With scalar-relativistic MP2, we obtain for a neutral Ca atom interacting with a neutral Sc atom in vacuum (lowest electronic state found, head-on collision, by centre-of-mass energy) (remark: not checked against measurements; less sure, as one determinant describes the pair poorly) a distance of closest approach r_0 at E = 3 eV of 2.170 Å.
Calculations on a neutral Li atom interacting with a neutral Cl atom in vacuum (lowest electronic state found, head-on collision, by centre-of-mass energy) with scalar-relativistic r2SCAN (remark: not checked against measurements) yield a distance of closest approach r_0 at E = 1000 eV of 0.2298 Å and a distance of closest approach r_0 at E = 3000 eV of 0.120 Å.